Within r²SCAN+SOC, In_Sc (site 1 of 3) in Sc5Ti3N8 in R-3m (dopant: In, 20%) is found to have a DOS near EF (about ±0.4 eV) of 0.266 states/eV per atom. Cl substituting for I in RbSr2O6I in R-3 (1 in 4) was studied in DD-r²SCANH, where its calculated widest DOS gap near the Fermi level EF equals 5.754 eV and its calculated energy gap between occupied and unoccupied states equals 5.754 eV. Within EV93, Rb2Li2PbO4(010) surface in C2/m (6.9 Å thick film) is found to have a CBM depth below vacuum of 2.6 eV. Ta2V2CrRh in Pm was studied in OFR2 (remark: doubtful: it includes the strain energy of another functional's geometry), where its mixing energy relative to V4CrRh and Ta4CrRh in the Cmmm structure equals 29.65 meV/atom. In5Al(100) surface in Cmmm (10.1 Å thick film) was studied in DFT (PBEsol) (remark: doubtful), where its WF equals 3.9 eV. Within DFT (PBEsol), a (100) thin film of CaY2Zn2 (thickness ≈ 12 Å, indices referred to the ordered cell, Sc substituted for the outermost Y) is found to have a mean nearest-neighbor separation of 2.846 Å, a thickness excluding van der Waals radii of 9.832 Å and a distance from a substituent to the closest unsubstituted atom of the slab of 2.667 Å. Within BEEF-vdW, Mg2La3Au3Sn in Amm2 is found to have a calculated band gap of 0.0 eV. Within DFT-LDA, CaY3 in P-6m2 is found to have a DOS near EF (about ±0.2 eV) of 1.898 states/eV per atom and an avg. Fermi velocity vF of 1.446 10⁵ m/s. Within HSE06 hybrid DFT, neutral Ru_Ti in Ti2Ru3IrAl2 in P4/mmm (32-site supercell, all Δμ = 0 relative to the elemental phases) (remark: doubtful: it includes the strain energy of another functional's geometry) is found to have a formation energy of 3.3 eV. Within HSE06 hybrid DFT, Cu2Zn3(100) surface in Fdd2 (6.5 Å thick film) (remark: doubtful: the cells may differ in a second way, such as a distortion that only some of them made, so their differences needn't come from the stated change) is found to have a DOS near EF (about ±0.2 eV) of 0.296 states/eV per atom. Within mTASK, a (101) thin film of Ra2TeH2 (ca. 8 Å thick, in the ordered crystal's own setting) is found to have a valence band maximum below the vacuum level of 2.1 eV. Within HSE03, neutral V_Li in a sheet of LiSnBr3 (20 atoms per supercell) (remark: doubtful) is found to have a valence band maximum below the vacuum level of 6.2 eV.